Calculated properties

| Formula | System | Functional | d(Sn–F) for the bond formed by the reaction [Å] | tin-fluorine bond order from Mayer analysis for the bond that the reaction forms |
|---|---|---|---|---|
| AlClF2···SnCl3F product complex formed by gas-phase ligand exchange between AlF3 and SnCl4 | spin multiplicity 1 | ωB97X-D3(BJ) | 2.08 | 0.40 |